Computed values

Cu2In2S3Se (space group C2) / SevenNet-l3i5 (machine-learned potential) / bulk modulus 62 GPa
Mg2Sb (space group I4/mmm, No. 139) / PBEsol / bulk modulus 49 GPa
MgHg2S2Se (space group P3m1) / PET-OMAD-S (machine-learned potential) / bulk modulus 54 GPa
TiC3O8 (space group C2) / MACE-MPA-0 (machine-learned potential) / bulk modulus 63 GPa
Ir2NiAgAl8 (space group C222, No. 21) / MACE-MPA-0 (machine-learned potential) / bulk modulus 134 GPa
Sb (space group Im-3m) / LDA / bulk modulus 70 GPa [experiment: Sb (R-3m): bulk modulus = 38.3 GPa (298 K, isothermal)]
Fe3Pd2 (space group P4/mmm, No. 123) / SevenNet-l3i5 (machine-learned potential) / bulk modulus 197 GPa
ordered Sn0.5Ge2.5N4 (space group R-3m, No. 166) / MACE-MPA-0 (machine-learned potential) / bulk modulus 193 GPa
hexagonal diamond Si (space group P63/mmc) / MACE-MPA-0 (machine-learned potential) / bulk modulus 86 GPa [experiment: Si (cubic diamond, Fd-3m): bulk modulus = 98 GPa (298 K)]
CrFeB8 (space group C2/m, No. 12) / PET-OMat-S (machine-learned potential) / bulk modulus 267 GPa
Al2PBi (space group P3m1, No. 156) / PET-OMat-S (machine-learned potential) / bulk modulus 52 GPa
Cu2In3 (space group C2/m) / PBEsol / bulk modulus 70 GPa
Zr6BSn2 (space group P-62m) / PET-OMat-S (machine-learned potential) / bulk modulus 110 GPa
ordered Zr0.5Ti0.5N (space group P4/mmm, No. 123) / PBEsol / bulk modulus 277 GPa
LuYTa2O8 (space group C2) / SevenNet-l3i5+D3(BJ) (machine-learned potential) / bulk modulus 159 GPa
AlBNP (space group P3m1, No. 156), on the lattice of AlBNAs / SevenNet-0 (machine-learned potential) / bulk modulus 97 GPa
antifluorite Mg2Si / PBEsol / bulk modulus 57 GPa [experiment: bulk modulus = 55 GPa]
MnFe2Pd2Ni7 (space group P4mm) / PET-OMat-S (machine-learned potential) / bulk modulus 164 GPa
AuInO3 (space group C2/c, No. 15) / SevenNet-0 (machine-learned potential) / bulk modulus 68 GPa
TiWAl6 (space group P4/mmm, No. 123) / PBE / bulk modulus 125 GPa
bcc As / PBE+D3(BJ) / bulk modulus 91 GPa [experiment: As (R-3m): bulk modulus = 59 GPa]
tetragonal GeO2 / PBE / bulk modulus 191 GPa [experiment: bulk modulus = 265 GPa (rutile)]
Cu3In5Al (space group P3m1, No. 156) / MACE-MPA-0 (machine-learned potential) / bulk modulus 57 GPa
HLuO2 (space group Pa-3, No. 205), on the lattice of HInO2 / PET-OMat-S+D3(BJ) (machine-learned potential) / bulk modulus 184 GPa
wolframite-type ScTaO4 / MACE-MPA-0 (machine-learned potential) / bulk modulus 167 GPa
tetragonal AgGaS2 / PET-MAD-S 1.6 (machine-learned potential) / bulk modulus 62 GPa [experiment: bulk modulus = 67 GPa (chalcopyrite)]
CoCu2Ti (space group P4mm, No. 99) / PET-OMat-S (machine-learned potential) / bulk modulus 148 GPa
SmLaRh2Pt2 (space group Imm2, No. 44) / MACE-MPA-0 (machine-learned potential) / bulk modulus 142 GPa
zinc-blende GaSb (space group F-43m) / optB86b-vdW / bulk modulus 48 GPa [experiment: bulk modulus = 56.4 GPa]
hcp Au (space group P63/mmc) / LDA / bulk modulus 192 GPa [experiment: Au (Fm-3m): bulk modulus = 173.2 GPa (298 K, isothermal)]
Pt2Ni3Cu5 (space group C2/m, No. 12) / EAM (force field) / bulk modulus 178 GPa
MnFe2Pt3 (space group P4/mmm, No. 123) / PET-OMat-S (machine-learned potential) / bulk modulus 188 GPa